Computed values

Q: What does DFT-PBE give for In3GaAs4 (P-43m, cubic) (in the In3GaSb4 lattice) (remark: doubtful)?
A: The wavenumber of the lowest-lying optical phonon at the Brillouin zone centre (negative if imaginary) is 54.42 cm⁻¹.